Simulation summary

Calculations on a (101)-oriented tetragonal Sr4BiAsO surface (space group I4mm) with r²SCAN+rVV10 yield a surface energy of 0.75 J/m2. With r2SCAN, we obtain for a (102)-oriented tetragonal FeCo2 surface (space group I4/mmm) a surface energy of 2.79 J/m2. Calculations on the (10-10) surface of Sc6ZnTe2 (space group P-62m) with LDA yield a surface energy of 1.15 J/m2. Calculations on the (011) surface of PaSc2Fe (space group Pnma) with r2SCAN yield a surface energy of 1.46 J/m2. With PBEsol, we obtain for a (211)-oriented half-Heusler MgPdSb surface a surface energy of 1.06 J/m2. With r2SCAN, we obtain for the (0001) surface of Ta4CN (space group P-3m1) a surface energy of 2.50 J/m2. With r2SCAN, we obtain for a (023)-oriented pseudobrookite-type Sc2TiO5 surface a surface energy of 1.05 J/m2. With PBEsol, we obtain for a (10-12)-oriented hexagonal TiVGaN surface (space group P63mc) a surface energy of 2.21 J/m2. With r²SCAN+rVV10, we obtain for a (100)-oriented monoclinic TlBiP2Se6 surface (space group P21/c) a surface energy of 0.20 J/m2. With r²SCAN+rVV10, we obtain for a (010)-oriented orthorhombic SrO3 surface (space group Aea2) a surface energy of 0.69 J/m2. Calculations on a (010)-oriented orthorhombic ZrSb surface (space group Cmcm) with r2SCAN yield a surface energy of 0.91 J/m2. With r2SCAN, we obtain for a (100)-oriented tetragonal HfZr2Si2 surface (space group P4/mbm) a surface energy of 2.21 J/m2. With r2SCAN, we obtain for a (111)-oriented tetragonal Li6TaNbTe8 surface (space group P-4m2) a surface energy of 0.23 J/m2. With r2SCAN, we obtain for the (101) surface of MgCdGa4S8 (space group P-4) (remark: may be polar) a surface energy of 0.58 J/m2. Calculations on the (110) surface of Ca4SeS3 (space group Pm-3m) with r2SCAN yield a surface energy of 0.77 J/m2. Calculations on the (021) surface of Ba2BiInSe5 (space group Cmc21) with r2SCAN (remark: perhaps lowered by a distortion) yield a surface energy of 0.49 J/m2.